Computed values

Y2TaAsO8 [Cm, No. 8], on the lattice of Y2TaPO8
functional: GGA-PBE
mean nearest-neighbor separation: 1.927 Å
As-site bond length averaged over the 6 nearest neighbours: 1.845 Å

Na4FeO3 [Cc], +2% uniaxial strain along [001]
functional: revTPSS
calculated bandgap: 0.66 eV

ZrSnS2Se2, sheet
functional: RPBE
remark: doubtful
density of electronic states g(E) within roughly 0.2 eV on either side of the Fermi level: 0.128 states/eV per atom

4H-SiC [P63mc], -0.5% uniaxial strain along [0001]
functional: GW (G0W0@PBE)
calculated minimum direct energy gap: 4.357 eV
observed: unstrained SiC (cubic, F-43m): smallest direct gap = 6.0 eV (300 K)